Computed values

Q: What does r2SCAN give for the Hf-Zr-Co compound Hf2ZrCo3 [Cmmm, no. 65]?
A: The computed band gap is 0.00 eV.

Task: estimate the HSE06 result for Rb2LiBO3 [C2].
Answer: computed band gap 5.24 eV